DFT results

Within r²SCAN, V₄MnRu (Cmmm, no. 65) is found to have a formation energy per atom of -0.26 eV/atom.
Within r²SCAN, Y3InS6 (Cmc21) is found to have a formation energy per atom of -1.99 eV/atom.
C₁₀H₂F₄ (P2₁/c, no. 14) was studied in r²SCAN+rVV10, where its formation energy per atom equals -0.16 eV/atom.
Hf₅Fe₃ (P4/mmm, no. 123) was studied in r²SCAN, where its formation energy per atom equals -0.05 eV/atom.
Within r²SCAN+rVV10, C9H10 (P21/c) is found to have a formation energy per atom of -0.03 eV/atom.
Within r²SCAN, Zr₆GaBi₂ (P-62m, no. 189) is found to have a formation energy per atom of -0.53 eV/atom.
TaSeCl (P2₁/m, no. 11) was studied in r²SCAN+rVV10, where its formation energy per atom equals -1.20 eV/atom.
Na₆CdI₈ (Fm-3m, no. 225) was studied in r²SCAN+rVV10, where its formation energy per atom equals -1.31 eV/atom.
SrLa₅Se₈ (I-4, no. 82) was studied in r²SCAN+rVV10, where its formation energy per atom equals -2.35 eV/atom.
Within r²SCAN+U, Li₄Co₃Fe(PO₄)₄ (Pm, no. 6) is found to have a formation energy per atom of -2.30 eV/atom.
Within r²SCAN+U+rVV10, CsCuFe₂Cl₈ (C2/m, no. 12) is found to have a formation energy per atom of -1.18 eV/atom.
RbPu₃Br₈ (Pm-3m, no. 221) was studied in r²SCAN+rVV10, where its formation energy per atom equals -1.91 eV/atom.
Within r²SCAN, YScAl (Cmcm) is found to have a formation energy per atom of -0.32 eV/atom.
Ta₂W₂O₁₁ (C2, no. 5) was studied in r²SCAN, where its formation energy per atom equals -2.57 eV/atom.
Mg₄Pt₃Au (R-3m, no. 166) was studied in r²SCAN, where its formation energy per atom equals -0.80 eV/atom.
MoPt5Zn4 (P4/mmm) was studied in r²SCAN, where its formation energy per atom equals -0.56 eV/atom.
V₆MnGa (Pm-3, no. 200) was studied in r²SCAN, where its formation energy per atom equals -0.17 eV/atom.
Au₄InSn₂Sb (I4/mmm, no. 139) was studied in r²SCAN, where its formation energy per atom equals -0.11 eV/atom.
Within r²SCAN, Mn₂CuSn₂ (Pmma, no. 51) is found to have a formation energy per atom of 0.00 eV/atom.
C6H5F4NO3S (P21/c) was studied in r²SCAN+rVV10, where its formation energy per atom equals -0.66 eV/atom.
Within r²SCAN+rVV10, Pt₂S₃ (R-3m, no. 166) is found to have a formation energy per atom of -0.40 eV/atom.
Within r²SCAN, Sr2Pd4Zn3Al (P-4m2) is found to have a formation energy per atom of -0.63 eV/atom.
Within r²SCAN, Sc₈Sb₃PTe₄ (R-3m, no. 166) is found to have a formation energy per atom of -1.31 eV/atom.
K₂Na₃P₃O₁₀ (C2/c, no. 15) was studied in r²SCAN, where its formation energy per atom equals -2.45 eV/atom.